Simulation summary

Within PET-OMat-S (machine-learned potential), the (110) surface of Ir2PdGa3 [P4/mmm] (10.3 Å film) is found to have a surface energy of 1.16 J/m2.

An ultrathin sheet of SbAsO3 [#14] (1-layer) was studied in HISS, where its electron affinity equals 1.34 eV.

ScAuCuGa [#216] was studied in HSE06, where its density of states within about 0.4 eV of the Fermi level equals 0.263 states/eV per atom.

Ba8Sr6Ir [R-3] was studied in r²SCAN+D3(BJ)-ATM, where its computed band gap equals 0.00 eV.

Within LDA, the (010) facet of Sc3Co2Si4 [#12] (3.9 Å thick film) (remark: doubtful: it includes the strain energy of another functional's geometry) is found to have a surface energy of 2.15 J/m2.

A manganese atom occupying a cadmium lattice site in chalcopyrite cadmium tin diarsenide [#122] (site fraction 1/8) was studied in PET-OMat-S (machine-learned potential), where its substitution energy equals 0.52 eV.

The neutral calcium vacancy in Ca2AgIn8 [#123] (vs. pure elements, 33 atoms/cell) was studied in HSE06 (remark: doubtful: it includes the strain energy of another functional's geometry), where its defect formation energy equals 1.64 eV.

Within HSEsol, the (100) facet of Ag2CuSnSe4 [#82] (11.7 Å thick film) is found to have an ionization energy of 5.52 eV.

Pt12SiGe3 [P-42m] was studied in r2SCAN, where its volume equals 15.1 Å³/atom.

The (100) facet of Nb4Pt [#69] (5.2 Å thick film) was studied in r²SCAN+SOC (remark: doubtful), where its density of states within about 0.2 eV of the Fermi level equals 0.904 states/eV per atom.

Within HSE06, the (100) facet of YTaO4 (yttrium orthotantalate) [#31] (10.6 Å thick film) (remark: doubtful: the cells may differ in a second way, such as a distortion that only some of them made, so their differences needn't come from the stated change) is found to have a surface energy of 0.72 J/m2.

Within PBEsol, neutral interstitial rubidium in Rb3PoH [#166] (35 atoms per supercell) (remark: doubtful: the moment doesn't fit the electron count, so bands are partly filled on this k-mesh) is found to have a net spin moment of the cell of 0.750 μB and a largest spin moment on one atom of 0.093 μB.

Pd4AgO8 [#12] was studied in r2SCAN (remark: doubtful), where its energy of formation equals -0.39 eV/atom.

The (11-20) surface of CsKCd2P2 [P-3m1] (4.4 Å film) was studied in PBEsol+D3(BJ), where its ionization energy equals 2.23 eV.

Within PBEsol, CsSrBiBr6 [#149] is found to have a lowest optical phonon at the zone centre (negative if imaginary) of 12.23 cm⁻¹.

The (010) surface of Ca3Pd2Au [Cmmm] (14.8 Å film) was studied in PBEsol, where its surface energy equals 0.79 J/m2.